Calculated properties

SiGa (Pm-3m) by PW91 (remark: doubtful) -> density of states within about 0.2 eV of the Fermi level 0.435 states/eV per atom
V2CO (R-3m), -4.5% equibiaxial strain in (0001), other strain components zero by LAK -> density of states within about 0.2 eV of the Fermi level 0.474 states/eV per atom, mean Fermi velocity 4.415 10⁵ m/s
cubic SnP by PBE -> density of states within about 0.2 eV of the Fermi level 0.325 states/eV per atom
NaCl-type SnAs by PBEsol -> density of states within about 0.2 eV of the Fermi level 0.306 states/eV per atom, mean Fermi velocity 15.28 10⁵ m/s
WSSe (P2/m), on the lattice of CrSSe by vdW-DF-C09 -> density of states within about 0.2 eV of the Fermi level 0.315 states/eV per atom
Lu2SbBi (R-3m) by r2SCAN -> density of states within about 0.2 eV of the Fermi level 0.120 states/eV per atom
TaNbN2 (P3m1) by PBE -> density of states within about 0.2 eV of the Fermi level 0.247 states/eV per atom
SnCuO2 (Pm), under 1.5 GPa pressure by r2SCAN -> density of states within about 0.2 eV of the Fermi level 0.247 states/eV per atom, mean Fermi velocity 4.186 10⁵ m/s